First-principles data

compound, symmetry, case, method, density of states N(E) averaged over approximately EF ± 0.4 eV [states/eV per atom]
Co6HfZrTiSi6, Fmm2, -, r²SCAN-L, 0.570
CaRh2GeP, #107, "point defect In_{Ge}, 11.1% In", DFT-HSE06, 0.305